DFT results

[r²SCAN] orthorhombic GaAl3N3As in Amm2, using the GaAl3N3P cell parameters: electronic density of states near the Fermi level (within about 0.2 eV) = 0.065 states/eV per atom